DFT results

Crystal	Symmetry	Theory	Calculated widest gap in the density of states around E_F [eV]	Calculated occupied-unoccupied gap [eV]
ilmenite-type zinc metasilicate	R-3	DFT-HSE06	5.931	5.931